We ran rev-vdW-DF2 on As₂Te₃ (#12) and found that its volume is 27.6 Å³ per atom.

We ran r²SCAN on CsLaRhH₅ (#129) and found that its volume is 16.7 Å³ per atom.